DFT results

HSE06 ΔSCF on r²SCAN geometries gives a Ga atom (neighbours O at 1.91, 1.93, 2.05, 2.10 and 2.12 Å; H at 1.76 Å; nearest metal Ga at 2.99 Å; 1.76 Å from the defect) at an O vacancy holding one H (charge -1; as H on metal; the missing O was bonded to 2 In and 1 Ga; nearest metals Zn at 1.5 Å, In at 1.9 Å, Zn at 2.1 Å, Zn at 2.6 Å and Ga at 3.0 Å) in InGaZnO4 (amorphous, quench rate = 270 K/ps) (remark: not checked against measurements; a learned potential made the glass; metals trap two of the electrons, and in HSE06 such forms are almost never as stable as charge +1; includes a lasting rearrangement of the glass; without the cell's charged background, about 0.2 eV higher per unit of positive charge) a core-level Ga 2p binding-energy shift (relative to its element's mean in the defect-free film) of 0.01 eV.
LAK ΔSCF on r²SCAN geometries gives a Ga atom (with a share of the trapped electrons; neighbours O at 1.86, 1.89 and 1.90 Å; nearest metal In at 2.64 Å; 2.92 Å from the defect) at an O vacancy holding one H (charge -1; as H on metal; the missing O was bonded to 2 In and 1 Ga; nearest metals In at 1.8 Å, In at 2.2 Å, Ga at 2.9 Å, Ga at 3.2 Å and Ga at 3.2 Å) in amorphous In-Ga oxide (In:Ga = 2:1) (remark: not checked against measurements; a learned potential made the glass; it may ionize in a larger cell; metals trap two of the electrons, and in HSE06 such forms are almost never as stable as charge +1; without the cell's charged background, about 0.2 eV higher per unit of positive charge) a core-level Ga 2p binding-energy shift (relative to its element's mean in the defect-free film) of -0.76 eV.
LAK ΔSCF on r²SCAN geometries gives a Ga atom (with a share of the trapped electrons; neighbours O at 1.90, 1.93, 2.08 and 2.19 Å; nearest metal Ga at 2.42 Å; 1.79 Å from the defect) at an O vacancy (charge 0; the missing O was bonded to 3 Ga; nearest metals Ga at 1.3 Å, Ga at 1.8 Å, Ga at 1.9 Å, Ga at 3.2 Å and Ga at 3.4 Å) in amorphous form of Ga2O3 (remark: not checked against measurements; a learned potential made the glass; includes a lasting rearrangement of the glass) a core-level Ga 2p binding-energy shift (relative to its element's mean in the defect-free film) of -0.18 eV.
HSE06 ΔSCF on r²SCAN geometries predicts that a Ga atom (neighbours O at 1.82, 1.89 and 1.93 Å; H at 1.56 Å; nearest metal Ga at 2.88 Å; 1.56 Å from the defect) at an O vacancy holding one H (charge +1; as H on metal; the missing O was bonded to 2 In and 2 Ga; nearest metals In at 2.2 Å, Ga at 2.4 Å, Ga at 2.4 Å, In at 2.8 Å and Ga at 3.4 Å) in amorphous ternary oxide containing indium and gallium in a mole ratio of 1 to 1 (remark: not checked against measurements; a learned potential made the glass; without the cell's charged background, about 0.2 eV higher per unit of positive charge) has a core-level Ga 2p binding-energy shift (relative to its element's mean in the defect-free film) of -0.15 eV.
r²SCAN ΔSCF predicts that a Ga atom (neighbours O at 1.86, 1.87, 1.87 and 1.88 Å; nearest metal Ga at 2.88 Å; 2.31 Å from the defect) at an O vacancy (charge +2; the missing O was bonded to 2 Ga and 1 Zn; nearest metals Zn at 2.2 Å, Ga at 2.3 Å, Ga at 2.3 Å, Ga at 3.0 Å and Ga at 3.2 Å) in amorphous InGaZnO_x (In/Ga/Zn molar ratio 1/2/1) (remark: not checked against measurements; a learned potential made the glass; without the cell's charged background, about 0.2 eV higher per unit of positive charge) has a core-level Ga 2p binding-energy shift (relative to its element's mean in the defect-free film) of 0.59 eV.
r²SCAN ΔSCF on HSE06 geometries gives a Ga atom (bonded to 4 O at 1.82 to 1.86 Å; 4.6 Å into the β-Ga2O3 from the interface) in a stack of amorphous SiO2 layer on beta-Ga2O3(001) (remark: atoms' shifts narrowly missed their lab check; one small model of the interface) a core-level Ga 2p binding-energy shift (relative to the mean line inside the β-Ga2O3) of 0.01 eV.
r²SCAN ΔSCF on HSE06 geometries predicts that a Ga atom (bonded to 3 N at 1.85 to 1.87 Å; 2.3 Å from the defect's centre; 1.2 Å into the GaN from the interface at the Ga face (0001) of GaN) at a Ga dangling bond (backed by three N) with added H (charge +2; 1.1 Å into the amorphous SiO2 from the interface at the Ga face (0001) of GaN) in a stack of SiO2 on the polar faces of GaN (remark: atoms' shifts narrowly missed their lab check; one small model of the interface; the passivant doesn't stay bonded at the defect; a bond of the stack has broken; the defect has rebonded away from its first site) has a core-level Ga 2p binding-energy shift (relative to the mean line inside the GaN without the defect) of 1.57 eV.
r²SCAN ΔSCF predicts that Li on the Ga site (Li(Ga)) in zinc-blende gallium monoarsenide (F-43m) (charge -2, atom: Ga with 4 As at 2.40 to 2.48 Å, 4.0 Å from the defect) (remark: such values missed their lab check, which had only other elements; one k-point can split like atoms by about 0.3 eV) has a core-level Ga 2p binding-energy shift (relative to the perfect crystal) of -0.55 eV, an initial-state part of the Ga 2p shift (relative to the perfect crystal) of -0.55 eV and a final-state (screening) part of the Ga 2p shift (relative to the perfect crystal) of 0.00 eV.
r²SCAN ΔSCF gives a vacancy of Ga next to a vacancy of N in wurtzite GaN (P63mc) (charge -2, atom: Ga with 3 N at 1.96 to 1.99 Å, 1.8 Å from the defect) (remark: such values missed their lab check, which had only other elements) a core-level Ga 2p binding-energy shift (relative to the perfect crystal) of -0.50 eV, an initial-state part of the Ga 2p shift (relative to the perfect crystal) of -0.14 eV and a final-state (screening) part of the Ga 2p shift (relative to the perfect crystal) of -0.36 eV.
HSE06 ΔSCF on r²SCAN geometries gives a Ga atom (neighbours O at 1.84, 1.85 and 1.90 Å; H at 1.53 Å; nearest metal Ga at 2.83 Å; 1.53 Å from the defect) at an O vacancy holding one H (charge -1; as H on metal; the missing O was bonded to 3 Ga; nearest metals Ga at 1.6 Å, Ga at 1.8 Å, Ga at 2.1 Å, Ga at 3.4 Å and Ga at 3.6 Å) in amorphous InGaZnO_x (In/Ga/Zn molar ratio 1/3/2) (remark: not checked against measurements; a learned potential made the glass; metals trap two of the electrons, and in HSE06 such forms are almost never as stable as charge +1; without the cell's charged background, about 0.2 eV higher per unit of positive charge) a core-level Ga 2p binding-energy shift (relative to its element's mean in the defect-free film) of -0.52 eV.
r²SCAN ΔSCF gives a Ga atom (neighbours O at 1.85, 1.87 and 1.92 Å; H at 1.58 Å; nearest metal Zn at 2.81 Å; 1.58 Å from the defect) at an O vacancy holding one H (charge +1; as H on metal; the missing O was bonded to 2 Ga and 1 Zn; nearest metals Ga at 1.8 Å, Zn at 2.2 Å, Ga at 2.8 Å, Ga at 3.1 Å and Ga at 3.3 Å) in amorphous ternary oxide containing gallium and zinc in a mole ratio of 2 to 1 (remark: not checked against measurements; a learned potential made the glass; without the cell's charged background, about 0.2 eV higher per unit of positive charge) a core-level Ga 2p binding-energy shift (relative to its element's mean in the defect-free film) of -0.11 eV.
PBEsol ΔSCF on r²SCAN geometries gives a substitutional C dopant adjacent to a substitutional Ga dopant (C(Si)–Ga(Si)) in elemental silicon-I (charge -1, atom: Ga with 1 C at 2.15 Å and 3 Si at 2.44 Å, part of the defect) (remark: such values missed their lab check, which had only other elements; one k-point can split like atoms by about 0.3 eV) a core-level Ga 2p binding-energy shift (relative to Ga on Si's site at charge -1) of 0.35 eV.